{"formula": "alpha-TaO(PO4)", "case": "(001) facet", "xc": "r²SCAN+rVV10", "surface energy γ [J m-2]": 0.82}